Relaxed structures from a DFT study of the reaction AsH2* + H* → AsH* + H2(g) (elimination from an adsorbed fragment; the group's H leaves with the other site's H) at two bonded surface atoms (Ga-AsH2 and Sb-H) on otherwise clean GaSb(110)

They can include metastable forms and reference structures, such as a clean host or a free molecule. Learned potentials proposed many of the starting structures, and made any amorphous part.

A slab (AsGa30H15Sb30), relaxed in r2SCAN+rVV10 with the first 24 atoms held:
76
Lattice="12.9505 0 0 0 12.2098 0 0 0 27.5" pbc="T T F"
H 2.158 3.586 6
H 6.475 3.586 6
H 10.792 3.586 6
H 2.158 9.691 6
H 6.475 9.691 6
H 10.792 9.691 6
H 0 0.906 6.122
H 4.317 0.906 6.122
H 8.634 0.906 6.122
H 0 7.011 6.122
H 4.317 7.011 6.122
H 8.634 7.011 6.122
Ga 0 0 7.404
Ga 4.317 0 7.404
Ga 8.634 0 7.404
Sb 2.158 4.579 7.404
Sb 6.475 4.579 7.404
Sb 10.792 4.579 7.404
Ga 0 6.105 7.404
Ga 4.317 6.105 7.404
Ga 8.634 6.105 7.404
Sb 2.158 10.684 7.404
Sb 6.475 10.684 7.404
Sb 10.792 10.684 7.404
Ga 2.16 2.959 9.497
Ga 6.473 2.973 9.518
Ga 10.792 2.968 9.516
Ga 2.168 9.078 9.52
Ga 6.472 9.074 9.516
Ga 10.788 9.075 9.516
Sb 0 1.44 9.579
Sb 4.321 1.44 9.58
Sb 8.63 1.449 9.57
Sb 4.318 7.545 9.585
Sb 8.632 7.55 9.577
Sb 0.004 7.558 9.57
Sb 2.169 4.485 11.663
Sb 6.474 4.476 11.706
Sb 10.79 4.481 11.702
Ga 4.329 6.02 11.727
Ga 8.628 6.011 11.711
Ga 12.949 6.004 11.688
Sb 2.164 10.57 11.721
Sb 6.484 10.575 11.707
Sb 10.778 10.588 11.699
Ga 0 12.1 11.707
Ga 4.325 12.105 11.71
Ga 8.628 12.129 11.702
Sb 8.62 1.482 13.845
Ga 2.178 2.927 13.804
Sb 12.942 7.601 13.809
Sb 4.359 1.446 13.864
Sb 12.943 1.453 13.852
Ga 10.79 3.002 13.92
Sb 4.334 7.497 13.9
Sb 8.618 7.551 13.868
Ga 2.215 9.08 13.944
Ga 6.445 9.092 13.926
Ga 10.763 9.111 13.918
Ga 6.479 3.06 13.963
Ga 12.766 5.651 15.514
Ga 4.328 11.644 15.547
Ga 0.009 11.651 15.518
Ga 8.64 11.679 15.507
Ga 8.592 5.557 15.572
Sb 2.22 4.615 15.859
Ga 4.519 6.065 16.132
Sb 10.749 4.24 16.308
Sb 6.456 4.265 16.321
Sb 2.157 10.364 16.29
Sb 6.503 10.37 16.278
Sb 10.791 10.378 16.269
H 2.007 3.545 17.171
As 4.292 7.518 18.105
H 3.03 6.811 18.573
H 5.167 6.588 18.936

A slab (AsGa30H13Sb30), relaxed in r2SCAN+rVV10 with the first 24 atoms held:
74
Lattice="12.9505 0 0 0 12.2098 0 0 0 27.5" pbc="T T F"
H 2.158 3.586 6
H 6.475 3.586 6
H 10.792 3.586 6
H 2.158 9.691 6
H 6.475 9.691 6
H 10.792 9.691 6
H 0 0.906 6.122
H 4.317 0.906 6.122
H 8.634 0.906 6.122
H 0 7.011 6.122
H 4.317 7.011 6.122
H 8.634 7.011 6.122
Ga 0 0 7.404
Ga 4.317 0 7.404
Ga 8.634 0 7.404
Sb 2.158 4.579 7.404
Sb 6.475 4.579 7.404
Sb 10.792 4.579 7.404
Ga 0 6.105 7.404
Ga 4.317 6.105 7.404
Ga 8.634 6.105 7.404
Sb 2.158 10.684 7.404
Sb 6.475 10.684 7.404
Sb 10.792 10.684 7.404
Ga 2.156 2.965 9.515
Ga 6.479 2.962 9.515
Ga 10.795 2.974 9.522
Ga 2.149 9.081 9.522
Ga 6.478 9.077 9.51
Ga 10.799 9.088 9.526
Sb 4.312 1.441 9.577
Sb 8.642 1.44 9.576
Sb 12.948 1.438 9.584
Sb 4.315 7.567 9.554
Sb 8.64 7.559 9.572
Sb 12.946 7.55 9.58
Sb 2.169 4.51 11.678
Sb 6.487 4.483 11.69
Sb 10.792 4.475 11.717
Ga 4.335 6.014 11.655
Ga 8.641 6.017 11.697
Ga 12.944 6.019 11.717
Sb 2.14 10.56 11.733
Sb 6.47 10.59 11.689
Sb 10.802 10.567 11.74
Ga 0.003 12.13 11.738
Ga 4.298 12.105 11.705
Ga 8.64 12.102 11.7
Sb 8.627 1.447 13.839
Sb 4.333 1.477 13.83
Sb 4.324 7.545 13.786
Sb 0.053 1.529 13.866
Ga 6.486 3.014 13.909
Ga 10.779 2.987 13.939
Ga 2.24 3.108 13.93
Sb 0.003 7.498 13.917
Sb 8.606 7.557 13.854
Ga 6.46 9.115 13.901
Ga 2.166 9.076 13.969
Ga 10.8 9.067 13.967
Ga 8.478 5.549 15.518
Ga 0.014 11.707 15.51
Ga 4.329 11.69 15.512
Ga 8.636 11.657 15.521
Ga 12.713 5.443 15.554
Ga 4.48 5.922 15.819
Sb 6.376 4.21 16.287
Sb 10.567 4.215 16.314
Sb 2.168 10.414 16.283
Sb 6.468 10.367 16.263
Sb 10.813 10.403 16.282
Sb 1.778 4.004 16.429
H 2.026 7.205 16.646
As 2.82 6.228 17.511

A slab (AsGa30H13Sb30), relaxed in r2SCAN+rVV10 with the first 24 atoms held:
74
Lattice="12.9505 0 0 0 12.2098 0 0 0 27.5" pbc="T T F"
H 2.158 3.586 6
H 6.475 3.586 6
H 10.792 3.586 6
H 2.158 9.691 6
H 6.475 9.691 6
H 10.792 9.691 6
H 0 0.906 6.122
H 4.317 0.906 6.122
H 8.634 0.906 6.122
H 0 7.011 6.122
H 4.317 7.011 6.122
H 8.634 7.011 6.122
Ga 0 0 7.404
Ga 4.317 0 7.404
Ga 8.634 0 7.404
Sb 2.158 4.579 7.404
Sb 6.475 4.579 7.404
Sb 10.792 4.579 7.404
Ga 0 6.105 7.404
Ga 4.317 6.105 7.404
Ga 8.634 6.105 7.404
Sb 2.158 10.684 7.404
Sb 6.475 10.684 7.404
Sb 10.792 10.684 7.404
Ga 2.144 2.967 9.518
Ga 6.483 2.971 9.52
Ga 10.798 2.98 9.522
Ga 2.156 9.069 9.516
Ga 6.473 9.06 9.486
Ga 10.801 9.085 9.531
Sb 12.945 1.445 9.577
Sb 4.314 1.463 9.568
Sb 8.647 1.458 9.57
Sb 4.315 7.539 9.565
Sb 8.641 7.545 9.589
Sb 12.945 7.535 9.59
Ga 4.295 5.939 11.64
Sb 6.49 10.653 11.604
Sb 2.134 4.441 11.726
Sb 6.478 4.439 11.726
Sb 10.777 4.425 11.748
Ga 8.637 5.979 11.711
Ga 12.934 5.983 11.722
Sb 2.16 10.605 11.692
Sb 10.824 10.616 11.722
Ga 8.664 12.14 11.707
Ga 4.302 12.153 11.709
Ga 0.032 12.174 11.751
Ga 6.439 9.011 13.636
Sb 4.31 7.511 13.706
Sb 8.64 7.542 13.846
Sb 8.576 1.386 13.928
Sb 0.069 1.524 13.928
Sb 4.296 1.506 13.878
Sb 0.016 7.556 13.85
Ga 2.188 9.08 13.863
Ga 10.795 9.077 13.896
Ga 10.781 2.946 14.005
Ga 6.473 3.045 14.028
Ga 2.222 3.19 14.111
Ga 4.058 11.693 15.506
Ga 12.888 11.67 15.528
Ga 8.713 5.548 15.564
Ga 0.144 5.602 15.605
Ga 8.662 11.53 15.591
Ga 4.658 6.284 15.979
Sb 6.253 10.288 15.964
Sb 10.9 4.299 16.299
Sb 6.507 4.373 16.305
Sb 2.043 10.275 16.281
Sb 10.805 10.257 16.32
Sb 2.441 4.627 16.387
As 5.418 8.225 17.532
H 6.838 7.669 17.579

A slab (AsGa30H13Sb30), relaxed in r2SCAN+rVV10 with the first 24 atoms held:
74
Lattice="12.9505 0 0 0 12.2098 0 0 0 27.5" pbc="T T F"
H 2.158 3.586 6
H 6.475 3.586 6
H 10.792 3.586 6
H 2.158 9.691 6
H 6.475 9.691 6
H 10.792 9.691 6
H 0 0.906 6.122
H 4.317 0.906 6.122
H 8.634 0.906 6.122
H 0 7.011 6.122
H 4.317 7.011 6.122
H 8.634 7.011 6.122
Ga 0 0 7.404
Ga 4.317 0 7.404
Ga 8.634 0 7.404
Sb 2.158 4.579 7.404
Sb 6.475 4.579 7.404
Sb 10.792 4.579 7.404
Ga 0 6.105 7.404
Ga 4.317 6.105 7.404
Ga 8.634 6.105 7.404
Sb 2.158 10.684 7.404
Sb 6.475 10.684 7.404
Sb 10.792 10.684 7.404
Ga 2.143 2.969 9.52
Ga 6.483 2.971 9.518
Ga 10.798 2.981 9.522
Ga 2.153 9.072 9.519
Ga 6.474 9.063 9.487
Ga 10.8 9.086 9.533
Sb 12.944 1.445 9.577
Sb 4.313 1.463 9.568
Sb 8.647 1.458 9.572
Sb 4.314 7.543 9.564
Sb 8.64 7.545 9.589
Sb 12.943 7.535 9.591
Ga 4.295 5.944 11.639
Sb 6.491 10.654 11.606
Sb 2.135 4.444 11.726
Sb 6.473 4.439 11.724
Sb 10.772 4.429 11.745
Ga 8.631 5.982 11.713
Ga 12.931 5.984 11.724
Sb 2.161 10.605 11.696
Sb 10.823 10.615 11.724
Ga 8.665 12.143 11.71
Ga 4.302 12.156 11.711
Ga 0.033 12.173 11.75
Ga 6.437 9.008 13.632
Sb 4.31 7.506 13.713
Sb 8.574 1.387 13.932
Sb 0.059 1.533 13.919
Sb 4.294 1.501 13.884
Sb 8.639 7.539 13.852
Sb 0.011 7.556 13.853
Ga 2.188 9.074 13.867
Ga 10.792 9.079 13.9
Ga 6.473 3.043 14.024
Ga 10.771 2.953 14.001
Ga 2.215 3.188 14.108
Ga 4.032 11.686 15.509
Ga 12.872 11.682 15.52
Ga 8.705 5.543 15.574
Ga 0.138 5.602 15.606
Ga 8.638 11.529 15.597
Ga 4.642 6.271 15.985
Sb 6.239 10.287 15.962
Sb 10.896 4.298 16.302
Sb 6.501 4.36 16.307
Sb 2.012 10.275 16.283
Sb 10.797 10.269 16.318
Sb 2.433 4.622 16.394
As 5.71 8.102 17.486
H 4.444 8.787 17.986
